Simulation summary

At the WC level, a 2D slab of molybdenum ditelluride (MoTe₂) shows a computed band gap of 1.17 eV.

Experiment gives bulk InN (zincblende, F-43m) a band gap of 0.61 eV (direct). At the PBE level, the cubic indium nitride (110) surface (8.9 Å film) shows a computed band gap of 0.44 eV.

According to HSE06, a 2D slab of tin disulfide (SnS₂) has an ionization energy of 7.35 eV.

At the PBE level, the Sn₂RuPdLa (100) surface [I-4m2] (4.5 Å film) shows a N(E) within ~0.2 eV of EF of 0.582 states/eV per atom.